First-principles data

An In atom (bonded to 6 O; 3.94 Å from the defect) at an O vacancy (charge 0; the missing O was bonded to 3 In and 1 Zn; nearest metals In at 1.7 Å, Zn at 1.7 Å, In at 2.3 Å, In at 2.6 Å and Ga at 3.6 Å) in am-InGaZnO4 was studied in HSE06 on r²SCAN geometries (remark: such values missed their lab check, which had only other elements; a learned potential made the glass; the sign means little, as η is near 1), where its quadrupole coupling C_Q of ¹¹⁵In equals 331 MHz.